Simulation summary

DFT-PBE predicts that WSO6 in R-3, #148 (remark: doubtful: the cell and its end members may not have kept one structure) has a ΔH_mix relative to WO3 (R-3c) and SO3 (R-3c) of -59.47 meV atom⁻¹.